Calculated properties

Task: estimate the r²SCAN result for cubic VCoSb (F-43m, no. 216).
Answer: smallest principal plasma frequency 1.90 eV, largest plasma energy ħω_p along any direction 1.90 eV, unscreened plasma frequency along a 1.90 eV, plasma frequency along the b axis 1.90 eV, ħω_p,c 1.90 eV and √⟨v_F²⟩ 1.50 10⁵ m/s

Q: What does r2SCAN+rVV10 give for rhombohedral NdTh (R-3m, no. 166)?
A: The mass density is 9.51 g/cc, the energy above the lowest-energy combination of other phases is 48 meV/atom and the DOS at the Fermi level is 1.35 per eV per atom.